Computed values

crystal  symmetry  theory  total magnetic moment per atom [μ_B/atom]
hexagonal ordered In0.25Ga0.75N  P63mc  r²SCAN  0.00
orthorhombic Fe3CoB3  Cmcm  r²SCAN  1.04